Q: What does r2SCAN ΔSCF on r2SCAN+rVV10 geometries give for a C atom (bonded to 3 H and N; one of 8 alike) of intact adsorbed Mo(NMe2)4 on amorphous HfO2 with 6.7 OH per nm² (coverage 0.84 per nm²) (remark: its lab check passed, but had no case like this; one small patch, and a learned potential made the glass; a lower magnetic state wasn't used; at best metastable, as a reacted form is lower)?
A: The binding energy Eb of the carbon 1s level with respect to the vacuum level of the surface without adsorbates (calibrated to one measured line) is 289.96 eV.

Task: estimate the PBEsol ΔSCF on r2SCAN+rVV10 geometries result for a C atom (in C5H8O2; bonded to H and 2 C) of reacted acetylacetone (enol) (turned into C6H11O2 (with CH3 from the slab, on Si)) on a-SiO2 capped with 2.1 trimethylsiloxy and 2.1 OH groups per nm² (adsorbed at an areal density of 0.69/nm²) (remark: its lab check passed, but had no case like this; one small patch, and a learned potential made the glass; the surface is metastable, as it has a lower form; other products may be lower).
Answer: binding energy Eb of the carbon 1s level with respect to the vacuum level of the surface without adsorbates (calibrated to one measured line) 288.79 eV